First-principles data

Formula, Space group, Case, Functional, Remark, Result
tetragonal TiSrO3, -, "rhodium substituting for titanium (RhTi), charge +1, spin 1, about C1 symmetry, nucleus: Ti with 6 O at 1.85 to 2.14 Å, 3.99 Å from the atom with the most spin, mean of 2 alike", PBEsol on HSE06 geometries, not checked against measurements; some of the distortion may be the host's own, ⁴⁷Ti QCC 20.4 MHz
monoclinic HfO2, P21/c, "Ti on Hf's site next to Zr on Hf's site, charge +1, spin 1/2, about C1 symmetry, nucleus: Ti with 7 O at 1.88 to 2.24 Å, part of the defect, 2.06 Å from the atom with the most spin", PBEsol on HSE06 geometries, not checked against measurements, ⁴⁷Ti QCC 12.0 MHz
rutile (TiO2), -, "pair made of aluminum substituting for titanium and fluorine substituting for oxygen (AlTi–FO), charge +1, spin 1/2, about C1 symmetry, nucleus: Ti with 6 O at 1.86 to 2.16 Å, 2.16 Å from the atom with the most spin", r2SCAN on HSE06 geometries, -, ⁴⁷Ti QCC -18.6 MHz; net spin within the atom's Voronoi cell -0.022 electrons